Computed values

an O vacancy with added H near the interface of amorphous ZrO2 on amorphous Al2O3 (0.1 Å into the amorphous Al2O3 from interface 1) was studied in TASK (remark: one site in one model; includes a wider rearrangement of the stack; the same calculation in HSE06 missed its lab check), where its ε(0/-1) − E_VBM, a-ZrO₂ equals 4.28 eV.